Relaxed structures from a DFT study of interstitial H near the interface of SiO2 on the polar faces of Al0.25Ga0.75N

They can include metastable forms and reference structures, such as a clean host or a free molecule. Learned potentials proposed many of the starting structures, and made any amorphous part.

A periodic cell (Al20Ga59H7N75O73Si33, net moment 1 μB), relaxed in HSE06:
267
Lattice="11.4786 0 0 -0.4415 11.4701 0 0.8757 -0.6175 24.9292" pbc="T T T"
N 8.476 7.198 0.49
N 2.316 8.814 0.499
N 9.398 4.17 0.687
N 3.306 5.719 0.74
N 0.162 6.441 0.724
N 7.216 1.894 0.849
N 6.239 4.872 0.757
N 5.42 7.899 0.782
N 7.761 10.362 0.82
N 1.882 0.405 0.89
N 10.385 1.157 0.936
N 1.036 3.394 0.867
N 10.757 9.556 0.858
N 4.115 2.688 0.958
N 4.571 11.051 1.051
Ga 10.288 7.709 1.24
Ga 8.02 5.417 1.252
Ga 1.919 7.019 1.298
Ga 7.212 8.536 1.322
Ga 4.072 9.221 1.297
Al 1.057 10.048 1.293
Ga 6.824 0.1 1.39
Ga 3.668 0.897 1.431
Ga 9.009 2.401 1.393
Ga 2.786 3.985 1.437
Ga 11.15 4.697 1.353
Al 5.028 6.146 1.412
Al 9.489 10.867 1.405
Al 0.598 1.654 1.472
Ga 5.899 3.155 1.509
N 8.029 5.455 3.247
N 10.268 7.72 3.222
N 1.099 9.983 3.221
N 6.779 0.096 3.34
N 0.624 1.645 3.336
N 8.963 2.41 3.343
N 11.164 4.691 3.297
N 5.005 6.209 3.311
N 1.966 7.01 3.283
N 7.16 8.497 3.272
N 4.097 9.21 3.297
N 9.437 10.799 3.293
N 3.703 0.874 3.374
N 5.902 3.202 3.422
N 2.804 4.003 3.374
Ga 1.925 0.323 3.919
Ga 10.313 1.127 3.924
Ga 9.384 4.213 3.929
Al 6.32 4.972 3.937
Al 3.258 5.751 3.933
Ga 0.156 6.482 3.89
Ga 8.509 7.226 3.903
Al 5.427 7.981 3.895
Al 2.369 8.755 3.921
Ga 10.772 9.505 3.862
Ga 7.666 10.278 3.936
Ga 4.569 11.02 3.947
Ga 7.208 1.882 3.989
Ga 4.117 2.676 3.988
Ga 1.026 3.439 3.959
N 6.323 4.973 5.832
N 3.227 5.76 5.834
N 5.416 8.025 5.804
N 2.392 8.741 5.842
N 10.765 9.517 5.815
N 1.925 0.341 5.856
N 10.31 1.116 5.864
N 7.186 1.846 5.921
N 4.109 2.66 5.92
N 0.989 3.448 5.889
N 9.435 4.217 5.878
N 0.178 6.455 5.864
N 8.517 7.25 5.857
N 7.62 10.313 5.89
N 4.593 11.012 5.91
Al 1.919 6.983 6.441
Al 6.762 0.091 6.499
Ga 3.691 0.845 6.496
Ga 0.604 1.628 6.485
Ga 8.978 2.401 6.467
Ga 5.895 3.193 6.511
Ga 2.77 3.966 6.477
Al 11.176 4.7 6.462
Ga 8.076 5.468 6.527
Ga 5.009 6.248 6.518
Ga 10.296 7.749 6.468
Ga 7.173 8.51 6.513
Al 4.138 9.255 6.466
Ga 1.042 10.032 6.475
Ga 9.427 10.787 6.46
N 11.176 4.671 8.346
N 1.924 6.964 8.342
N 6.756 0.112 8.394
N 3.666 0.889 8.45
N 0.64 1.583 8.427
N 8.972 2.388 8.385
N 2.801 3.925 8.408
N 10.27 7.777 8.415
N 4.174 9.234 8.381
N 1.058 10.097 8.437
N 9.433 10.772 8.396
N 5.861 3.233 8.461
N 8.03 5.449 8.48
N 5.056 6.249 8.511
N 7.129 8.486 8.477
Ga 0.109 6.467 8.945
Ga 2.376 8.765 8.926
Ga 10.302 1.106 8.984
Ga 7.204 1.914 9.035
Al 4.109 2.682 8.951
Ga 1.024 3.395 9.047
Ga 9.409 4.169 9.026
Ga 3.272 5.688 9.045
Ga 7.653 10.287 9.015
Ga 4.556 11.045 9.035
Al 1.947 0.374 9.056
Ga 8.508 7.245 9.117
Ga 10.769 9.542 9.089
Al 6.316 4.957 9.15
Al 5.418 8.011 9.165
N 4.077 2.733 10.786
N 10.291 1.121 10.885
N 9.427 4.109 10.935
N 0.147 6.493 10.867
N 2.352 8.693 10.861
N 7.688 10.297 10.932
N 1.983 0.393 11.006
N 7.248 1.92 10.983
N 0.983 3.312 10.991
N 3.196 5.728 11.027
N 4.525 11.028 11.024
N 6.308 4.938 11.11
N 8.527 7.249 11.058
N 10.82 9.586 11.086
Al 1.868 6.958 11.18
N 5.337 8.082 11.159
Ga 6.787 0.118 11.531
Ga 3.792 1.004 11.497
Ga 11.19 4.678 11.526
Al 0.539 1.543 11.564
Al 9.015 2.374 11.56
Ga 5.812 3.087 11.584
Ga 1.17 10.055 11.576
Ga 9.426 10.838 11.552
Ga 2.739 3.897 11.66
Ga 8.156 5.412 11.671
Ga 10.326 7.743 11.745
Ga 7.212 8.55 11.7
Al 3.935 9.34 11.662
Ga 4.964 6.219 11.815
O 5.057 2.003 13.037
O 2.676 9.744 13.111
O 11.702 0.945 13.177
O 9.312 2.142 13.25
H 2.79 3.794 13.184
O 6.934 -0.053 13.3
O 11.386 5.156 13.259
H 10.539 7.856 13.263
O 8.7 5.255 13.382
O 7.512 8.934 13.468
O 4.962 6.026 13.642
O 9.071 11.051 13.748
Si 10.291 1.089 13.961
Si 7.485 10.425 14.057
Si 10.087 5.245 14.191
Si 5.191 2.295 14.644
O 3.269 7.694 14.612
Si 3.012 9.276 14.681
O 6.362 3.44 14.766
O 4.396 10.048 14.908
Si 4.124 6.358 14.977
O 3.724 2.732 15.163
O 10.175 4.015 15.226
O 10.09 6.56 15.172
O 2.988 5.234 15.292
O 5.603 1.035 15.549
O 10.63 1.47 15.491
O 6.901 10.496 15.578
O 1.156 3.236 15.723
O 1.913 9.53 15.834
Si 2.687 3.749 15.866
O 7.73 5.626 15.875
Si 5.351 10.939 15.86
Si 11.066 2.958 16.022
Si 7.103 4.112 16.05
O 5.022 6.605 16.345
Si 8.936 6.686 16.276
O 8.652 8.287 16.509
O 10.965 9.624 16.639
O 8.129 3.06 16.714
O 5.912 4.298 17.135
Si 1.002 9.362 17.176
Si 9.511 9.399 17.331
O 4.816 10.624 17.341
O 2.972 3.762 17.436
O 10.601 3.062 17.582
O 8.696 10.78 17.581
Si 5.566 5.784 17.668
O 9.439 6.19 17.733
O 1.097 7.901 17.922
Si 9.04 2.996 18.059
O 1.464 10.506 18.248
O 6.896 6.302 18.487
O 4.376 5.635 18.739
O 8.802 1.614 18.833
Si 3.142 4.581 18.796
O 9.889 8.93 18.838
Si 5.382 -0.467 18.911
Si 8.501 0.045 18.897
Si 8.404 5.8 18.915
O 1.827 5.502 19.031
O 6.947 -0.204 19.085
O 8.557 4.188 19.06
O 4.577 0.91 19.206
Si 1.374 7.032 19.293
O 4.426 9.693 19.744
Si 1.721 -0.378 19.762
O 3.455 3.418 19.865
O 2.151 1.164 19.957
O 2.587 7.785 20.041
Si 3.63 1.838 20.162
Si 9.982 9.865 20.164
O 8.72 10.856 20.225
O 11.227 10.877 20.179
O 8.882 6.526 20.269
O 11.551 6.882 20.268
Si 3.264 9.086 20.706
O 2.156 10.252 20.823
Si 10.161 7.143 21.046
H 7.005 8.956 21.089
O 10.048 8.743 21.306
O 4.276 1.829 21.639
O 5.924 -0.172 21.766
O 3.694 8.665 22.218
Ga 6.6 9.941 22.189
Si 5.329 1.037 22.589
O 10.05 6.479 22.551
O 5.406 4.275 23.224
O 1.655 7.278 23.249
O 11.47 4.331 23.29
O 7.784 10.845 23.328
O 6.431 1.918 23.394
O 10.287 1.941 23.383
O 8.772 4.099 23.394
O 2.796 4.686 23.375
O 7.35 6.385 23.412
O 1.663 0.836 23.517
O 4.658 6.677 23.59
Si 2.803 8.337 23.565
O 8.75 8.373 23.563
O 5.986 8.882 23.646
O 4.308 0.376 23.747
Ga 7.018 3.678 23.729
Ga 1.235 5.564 23.699
Si 8.929 6.79 23.679
O 2.048 9.791 23.731
O 10.373 10.375 23.711
Si 10.22 3.484 23.797
Ga 11.372 0.615 23.882
Si 4.238 5.107 23.864
Si 6.115 7.344 23.945
Si 8.864 9.904 23.979
Si 2.81 -0.131 24.051
H 8.011 1.237 24.755
H 1.952 2.756 24.773
H 11.597 9.033 24.767
H 5.092 2.056 24.872

A periodic cell (Al40Ga118H13N150O146Si66, charge +1), relaxed in HSE06:
533
Lattice="11.0371 11.4701 0 -11.9201 11.4701 0 0.8757 -0.6175 24.9292" pbc="T T T"
N -9.176 8.836 0.442
N -2.977 7.179 0.488
N 2.309 8.831 0.458
N -3.433 18.657 0.49
N -6.847 11.061 0.59
N -2.077 4.156 0.688
N 3.301 5.713 0.724
N 0.165 6.439 0.71
N -6.051 7.932 0.691
N 5.418 7.938 0.689
N 4.63 11.059 0.652
N -2.51 15.628 0.682
N -5.676 16.361 0.746
N 5.8 16.365 0.749
N 2.856 17.187 0.728
N -0.279 17.916 0.712
N -3.683 10.324 0.845
N 7.778 10.335 0.847
N -1.166 21.036 0.844
N -1.105 1.133 0.935
N 1.038 3.39 0.858
N -0.714 9.562 0.85
N -10.035 11.881 0.872
N 1.473 11.884 0.858
N -1.526 12.603 0.923
N -4.686 13.374 0.869
N 6.782 13.371 0.88
N 3.69 14.153 0.94
N 0.601 14.864 0.852
N -7.78 14.162 0.955
Ga -1.178 7.71 1.238
Ga -7.381 9.302 1.216
Ga -1.625 19.184 1.236
Ga -0.321 4.694 1.348
Ga -3.443 5.412 1.259
Ga 1.923 7.019 1.278
Ga -4.252 8.517 1.308
Ga 7.22 8.514 1.315
Ga 4.086 9.274 1.258
Al -10.423 10.063 1.283
Al 1.06 10.058 1.286
Ga -8.169 12.315 1.315
Ga -0.763 16.169 1.344
Ga -3.887 16.876 1.25
Ga 1.479 18.506 1.272
Ga -2.461 2.396 1.417
Ga 2.793 3.967 1.432
Al 5.024 6.167 1.38
Al -1.982 10.857 1.438
Al 9.49 10.857 1.443
Ga -5.12 11.555 1.352
Ga 6.373 11.563 1.41
Ga 3.306 12.32 1.366
Ga -2.896 13.861 1.401
Ga 2.35 15.447 1.434
Al 4.579 17.65 1.384
Al 0.598 1.652 1.465
Al 0.168 13.124 1.457
Ga -6.005 14.638 1.503
Ga 5.467 14.643 1.506
N -3.442 5.452 3.241
N -1.2 7.722 3.214
N -7.37 9.229 3.216
N 4.108 9.228 3.237
N 1.109 9.986 3.201
N -3.882 16.922 3.237
N -1.645 19.193 3.211
N 0.663 21.453 3.198
N 0.629 1.645 3.324
N -0.308 4.692 3.288
N 5.01 6.222 3.278
N 1.975 7.014 3.259
N -4.315 8.487 3.253
N 7.16 8.489 3.258
N -2.028 10.798 3.308
N 9.444 10.795 3.311
N -5.142 11.56 3.299
N 6.336 11.562 3.332
N -8.19 12.326 3.285
N 3.291 12.328 3.309
N 0.197 13.113 3.317
N -2.939 13.876 3.342
N -0.746 16.162 3.285
N 4.568 17.691 3.279
N 1.533 18.485 3.254
N 2.811 4 3.362
N 8.534 13.878 3.354
N -6.006 14.677 3.412
N 5.468 14.679 3.411
N 2.373 15.469 3.361
Ga 1.034 3.438 3.948
Ga -2.084 4.214 3.929
Al 3.266 5.75 3.913
Ga 0.167 6.482 3.879
Ga -2.963 7.226 3.894
Al -6.052 7.993 3.864
Al 5.428 7.985 3.876
Al 2.382 8.757 3.893
Ga -0.694 9.502 3.862
Ga -3.815 10.277 3.912
Ga 7.668 10.271 3.932
Ga -6.901 11.022 3.916
Ga 4.577 11.018 3.942
Ga -9.965 11.798 3.875
Ga 1.508 11.797 3.891
Ga -1.59 12.597 3.925
Ga 9.886 12.595 3.932
Ga -7.793 14.126 3.946
Ga 0.592 14.909 3.946
Ga -2.526 15.681 3.922
Al -5.596 16.447 3.92
Al 5.881 16.451 3.924
Al 2.823 17.224 3.91
Ga -0.275 17.954 3.875
Ga -3.404 18.692 3.894
Al 1.946 20.231 3.881
Ga -1.134 20.972 3.861
Ga -4.704 13.345 3.965
Ga 6.773 13.354 3.983
Ga 3.684 14.135 3.962
N 3.235 5.76 5.813
N 0.189 6.454 5.849
N -2.955 7.248 5.843
N -6.061 8.028 5.773
N 5.417 8.028 5.781
N 2.404 8.742 5.815
N -0.701 9.514 5.809
N -9.98 11.812 5.818
N 1.498 11.811 5.829
N -5.593 16.447 5.813
N 5.885 16.445 5.815
N 2.793 17.228 5.81
N -0.254 17.924 5.845
N -3.396 18.719 5.843
N 1.965 20.211 5.805
N -1.143 20.984 5.806
N 0.997 3.447 5.876
N -2.036 4.218 5.872
N -3.855 10.311 5.866
N 7.626 10.31 5.879
N -6.879 11.01 5.878
N 4.599 11.009 5.894
N -1.598 12.587 5.857
N 9.879 12.585 5.863
N -4.726 13.312 5.898
N 6.75 13.314 5.91
N -7.804 14.122 5.883
N 3.674 14.123 5.892
N 0.555 14.917 5.873
N -2.478 15.687 5.866
Al 1.929 6.984 6.426
Al -7.334 9.257 6.444
Ga -2.049 10.785 6.439
Ga 9.437 10.783 6.448
Al -0.737 16.169 6.449
Al 1.487 18.455 6.417
Ga 0.617 21.504 6.448
Ga 0.62 1.624 6.467
Ga 2.783 3.961 6.453
Al -0.293 4.699 6.452
Ga -3.399 5.467 6.515
Ga 5.013 6.248 6.503
Ga -1.175 7.743 6.454
Ga -4.303 8.51 6.492
Ga 7.177 8.506 6.5
Al 4.144 9.252 6.457
Ga 1.056 10.032 6.459
Al -5.154 11.56 6.477
Al 6.327 11.56 6.488
Ga -8.22 12.313 6.474
Ga 3.258 12.315 6.483
Ga 0.173 13.097 6.47
Ga -2.938 13.871 6.452
Ga 8.544 13.87 6.458
Ga -6.021 14.66 6.484
Ga 5.457 14.663 6.495
Ga 2.338 15.434 6.458
Ga -3.84 16.936 6.513
Ga 4.571 17.722 6.498
Ga -1.615 19.216 6.455
N -0.295 4.671 8.333
N 1.93 6.967 8.328
N -0.739 16.139 8.331
N 1.489 18.432 8.319
N 0.651 1.58 8.408
N 2.812 3.924 8.386
N -1.205 7.768 8.398
N -7.299 9.233 8.355
N 4.177 9.231 8.367
N -10.411 10.095 8.41
N 1.063 10.095 8.425
N -2.047 10.772 8.372
N 9.442 10.769 8.38
N -5.163 11.58 8.372
N 6.319 11.58 8.379
N -8.248 12.358 8.427
N 3.23 12.358 8.432
N 0.204 13.053 8.41
N -2.945 13.858 8.369
N 8.537 13.857 8.374
N -6.055 14.701 8.437
N 5.423 14.7 8.445
N 2.367 15.391 8.389
N -1.643 19.243 8.399
N -3.446 5.444 8.465
N 5.061 6.248 8.494
N -4.345 8.483 8.454
N 7.134 8.482 8.459
N -3.885 16.915 8.463
N 4.619 17.718 8.49
Ga 0.117 6.465 8.938
Ga 2.384 8.763 8.92
Al -7.803 14.15 8.934
Al 3.673 14.149 8.94
Ga -0.325 17.934 8.931
Ga 1.941 20.233 8.904
Ga 1.034 3.394 9.027
Ga -2.062 4.168 9.012
Ga 3.278 5.687 9.031
Ga -3.826 10.285 8.992
Ga 7.661 10.283 8.994
Ga -6.919 11.042 9.016
Ga 4.562 11.041 9.022
Al -9.965 11.84 9.036
Al 1.511 11.849 9.033
Ga -1.616 12.575 8.964
Ga 9.871 12.574 8.967
Ga -4.715 13.381 9.016
Ga 6.768 13.381 9.019
Ga 0.587 14.865 9.034
Ga -2.506 15.638 9.013
Ga 2.835 17.157 9.025
Ga -2.969 7.239 9.1
Al -6.057 8.01 9.143
Ga -0.719 9.536 9.054
Al -5.6 16.423 9.133
Al 5.877 16.425 9.136
Ga -3.404 18.709 9.099
Ga -1.14 21.008 9.069
Al 5.424 8.008 9.153
N -7.835 14.197 10.771
N 3.64 14.193 10.775
N 1.918 20.158 10.837
N -2.046 4.108 10.92
N 0.153 6.49 10.861
N 2.352 8.7 10.868
N -3.795 10.292 10.909
N 7.697 10.292 10.908
N -1.628 12.588 10.865
N 9.861 12.589 10.868
N -2.49 15.577 10.923
N -0.287 17.958 10.853
N 0.994 3.314 10.968
N 3.202 5.731 11.012
N -2.95 7.238 11.039
N -0.68 9.577 11.049
N -6.955 11.021 11.006
N 4.531 11.024 11.001
N -9.932 11.856 10.986
N 1.542 11.865 10.986
N -4.671 13.383 10.964
N 6.812 13.385 10.967
N 0.545 14.782 10.979
N 2.76 17.193 11.007
N -3.382 18.709 11.036
N -6.14 8.079 11.133
N 5.346 8.079 11.14
N -5.608 16.402 11.094
N 5.868 16.402 11.098
N -1.091 21.049 11.064
Al 1.872 6.958 11.179
Al 1.433 18.425 11.159
Al 0.552 1.546 11.538
Ga -0.282 4.671 11.514
Ga 1.135 10.059 11.473
Ga -2.062 10.837 11.529
Ga 9.436 10.833 11.526
Ga -5.135 11.583 11.512
Ga 6.351 11.58 11.502
Ga -8.126 12.469 11.476
Ga 3.36 12.464 11.485
Al 0.095 13.014 11.549
Al -2.905 13.841 11.541
Al 8.582 13.841 11.539
Ga -0.728 16.148 11.519
Ga 2.747 3.895 11.643
Al -7.542 9.332 11.645
Ga -10.303 10.047 11.559
Ga 5.376 14.55 11.57
Ga -6.102 14.552 11.575
Ga 2.303 15.363 11.643
Ga -3.32 5.403 11.661
Ga -1.156 7.735 11.73
Ga -4.266 8.541 11.672
Ga 7.223 8.539 11.669
Al 3.952 9.339 11.68
Ga -3.762 16.877 11.66
Ga -1.587 19.209 11.729
Ga 4.972 6.218 11.8
Ga 4.525 17.69 11.793
O -6.842 13.47 13.032
O 4.63 13.455 13.027
O -8.819 9.708 13.102
O 0.251 0.982 13.163
H 2.8 3.783 13.166
H -0.94 7.855 13.247
O 2.846 9.702 13.153
O -0.223 12.409 13.157
O -2.614 13.604 13.232
O 8.874 13.615 13.231
H 2.361 15.258 13.168
H -1.375 19.324 13.248
O -0.102 5.123 13.255
O -5.004 11.384 13.28
O 6.485 11.37 13.27
O -0.555 16.633 13.253
O -2.787 5.233 13.376
O -3.954 8.911 13.438
O 7.561 8.913 13.432
O -3.241 16.723 13.379
O 4.968 6.049 13.627
O 4.512 17.553 13.623
O -2.416 11.042 13.719
O 9.104 11.052 13.663
Si -1.635 12.549 13.94
Si 9.867 12.566 13.925
Si -3.997 10.4 14.027
Si 7.534 10.41 13.993
Si -1.4 5.215 14.188
Si -1.853 16.715 14.188
Si -6.723 13.732 14.646
Si 4.76 13.73 14.636
O 3.266 7.655 14.725
Si 3.079 9.244 14.728
Si -8.522 9.273 14.691
O 2.791 19.164 14.688
O -5.562 14.882 14.806
O 5.926 14.877 14.777
O -7.146 10.056 14.933
Si 4.144 6.317 14.984
Si 3.681 17.833 14.972
O 4.472 9.953 15.073
O -1.314 3.991 15.237
O 3.008 5.179 15.242
O -1.392 6.532 15.168
O -8.207 14.139 15.15
O 3.291 14.16 15.157
O -1.752 15.479 15.22
O 2.566 16.678 15.247
O -1.858 18.027 15.179
O -0.861 1.44 15.471
O -4.587 10.447 15.545
O 7.02 10.514 15.531
O 5.176 12.464 15.538
O -1.296 12.929 15.47
O -6.303 12.475 15.554
O 1.148 3.204 15.72
O 0.717 14.69 15.676
Si 2.686 3.709 15.833
O -9.676 9.55 15.797
O 1.91 9.558 15.814
Si 2.249 15.199 15.82
O -3.736 5.575 15.894
Si -6.125 10.905 15.851
Si 5.478 10.92 15.864
O -4.175 17.032 15.922
Si -0.421 2.923 16.017
Si -0.85 14.417 15.996
Si -4.8 15.516 16.096
Si 6.666 15.537 16.067
O 5.062 6.515 16.346
O -6.44 6.574 16.335
Si -2.537 6.65 16.282
Si -2.991 18.12 16.307
O -2.836 8.247 16.515
O 8.6 8.242 16.565
O -0.552 9.64 16.635
O -3.768 14.456 16.741
O 7.673 14.466 16.739
O -1.073 21.155 16.704
Si 0.976 9.38 17.139
O -5.971 15.695 17.205
O 5.475 15.734 17.152
Si 0.473 20.877 17.163
Si -2.001 9.377 17.337
O 2.988 3.761 17.398
Si 9.405 9.377 17.403
O -6.595 10.564 17.351
O 5.148 10.633 17.416
O 2.521 15.237 17.395
O -0.885 2.995 17.582
O -2.866 10.724 17.618
O -1.283 14.511 17.566
Si 5.598 5.726 17.69
O -2.025 6.157 17.738
O 8.481 10.688 17.73
Si 5.139 17.231 17.662
O -2.454 17.635 17.757
O 1.082 7.925 17.895
O 0.592 19.423 17.92
Si -2.44 2.946 18.076
Si -2.834 14.415 18.075
O -10.063 10.547 18.222
O 1.436 10.519 18.226
O -4.57 6.268 18.495
O 6.921 6.253 18.52
O 4.386 5.619 18.743
Si 2.672 16.084 18.737
O 3.935 17.098 18.724
Si 3.13 4.593 18.75
O -1.596 8.897 18.835
Si -3.06 5.765 18.918
Si -6.546 11.008 18.901
Si 4.952 11.037 18.942
Si -3.448 11.493 18.945
O -3.017 13.036 18.872
O 8.353 13.047 18.889
Si -3.485 17.223 18.936
O -2.09 20.379 18.897
O 1.824 5.527 18.959
O 1.371 17.017 18.953
O -2.913 4.151 19.065
Si 8 11.497 19.06
O -7.437 12.351 19.118
O 4.06 12.387 19.075
O -3.32 15.613 19.07
O -5.02 11.407 19.154
Si 1.372 7.048 19.252
Si 0.927 18.541 19.266
O 6.437 11.385 19.499
Si 1.219 11.083 19.738
O 3.381 3.423 19.822
O -7.017 9.723 19.793
O 4.407 9.768 19.809
Si -10.228 11.093 19.752
O 2.935 14.907 19.814
O 1.663 12.628 19.936
O 2.102 1.168 19.97
O 2.596 7.799 20.002
Si 3.124 13.328 20.029
O 2.166 19.276 19.994
Si -8.335 13.316 20.079
Si -1.535 9.827 20.166
Si 9.968 9.836 20.224
O -0.313 10.877 20.154
O 11.201 10.858 20.186
O -2.576 6.481 20.279
O 0.093 6.877 20.252
O -2.837 10.755 20.254
O -3.008 17.947 20.297
O -0.342 18.357 20.279
O 8.69 10.809 20.356
Si -8.204 9.094 20.705
Si 3.222 9.096 20.71
O 2.098 10.249 20.808
O -9.328 10.251 20.79
Si -1.295 7.116 21.04
Si -1.732 18.585 21.063
O -1.428 8.709 21.306
H 6.172 11.228 21.376
O -1.863 20.177 21.35
O 3.906 13.313 21.457
O -7.576 13.355 21.5
O -6.118 11.217 22.099
O 5.481 11.232 22.068
O -7.844 8.645 22.233
O 3.63 8.686 22.233
O -1.379 6.462 22.554
Si -6.671 12.628 22.595
Si 4.812 12.69 22.586
O -1.831 17.939 22.578
O 5.379 4.231 23.222
O 1.591 7.28 23.243
O -5.329 8.632 23.17
O 6.095 8.655 23.171
O 0.001 4.276 23.287
O 6.025 13.41 23.329
O 4.889 15.604 23.261
O -0.439 15.768 23.281
O 1.115 18.787 23.255
O -1.276 1.913 23.392
O -2.691 4.092 23.375
O 2.771 4.678 23.358
O -4.065 6.249 23.408
O 7.389 6.277 23.396
O -5.49 13.419 23.377
O -1.663 13.394 23.376
O -3.134 15.562 23.387
O 2.32 16.174 23.355
O 1.558 0.88 23.516
Ga -5.442 10.373 23.53
O 1.176 12.337 23.504
O 4.271 18.053 23.535
Si 2.257 19.855 23.549
O 4.657 6.627 23.552
O -2.738 8.337 23.569
Si 2.72 8.35 23.561
O 8.701 8.345 23.577
O -1.121 10.356 23.629
O 10.32 10.366 23.62
O -3.7 10.908 23.578
O 7.737 10.898 23.553
O 3.789 11.938 23.64
Ga 1.209 5.547 23.689
Si -2.508 6.754 23.678
O 2.001 9.824 23.7
O -9.465 9.869 23.673
Ga 6.019 10.343 23.698
O -7.785 12.123 23.738
Ga -4.894 15.183 23.726
Ga 6.59 15.24 23.738
Ga 0.758 17.048 23.687
Si -2.974 18.23 23.685
Si -1.265 3.458 23.802
Si -5.314 7.235 23.847
Si 6.136 7.241 23.847
Si -1.697 14.937 23.794
Ga -0.184 0.598 23.889
Si 4.214 5.077 23.853
Ga -0.592 12.064 23.875
Si 3.768 16.54 23.862
Si -2.594 9.863 24.006
Si 8.861 9.866 24.01
Si -9.193 11.416 24.045
Si 2.31 11.367 24.035
H 1.943 2.753 24.764
H 0.106 9.044 24.761
H -3.851 12.723 24.775
H 7.635 12.718 24.787
H 1.503 14.237 24.759
H -0.34 20.513 24.754
H -6.809 13.578 24.872
H 4.661 13.583 24.86
